Task: estimate the HSE06 result for neutral interstitial O in Ag₃Au₂La₃ (space group P-62m, #189) (24 atoms per supercell, pure elements as reference) (remark: doubtful: it includes the strain energy of another functional's geometry).
Answer: formation energy -4.20 eV

Q: What does optB86b-vdW give for a freestanding sheet of ordered Sn₀.₅Ge₀.₅Se (space group P2₁/m, #11) (layer count 1)?
A: The ionization energy is 4.71 eV.

Q: What does BEEF-vdW give for NiHfGe (10-10) (space group P6₃mc, #186) (14.0 Å slab)?
A: The calculated band gap is 0.00 eV.

Q: What does r2SCAN give for an In atom occupying an Ag lattice site in Al₈Cu₃Ag₂ (space group Cmmm, #65) (substitution level 1/4)?
A: The density of states within about 0.4 eV of the Fermi level is 0.266 states/eV per atom.

Task: estimate the HISS result for an O atom occupying an As lattice site (site 2 of 3) in In₆PAs₅ (space group R3, #146) (substitution level 1/20).
Answer: largest spin moment on one atom 0.032 μB

Q: What does HSEsol give for a (101)-oriented film of AgTi (approximately 14 Å thick, with Au on the outermost Ag sites)?
A: The work function is 4.46 eV.

Q: What does r2SCAN+D3(BJ)-ATM give for Si substituting for Ga (site 1 of 2) in ZnGa4GeN6 (space group Cm) (1 in 12)?
A: The substitution energy is 0.66 eV.

Task: estimate the SG4 result for a Ga atom occupying a Mo lattice site in C40 molybdenum disilicide (substitution level 1/9).
Answer: calculated gap between filled and empty levels 0.000 eV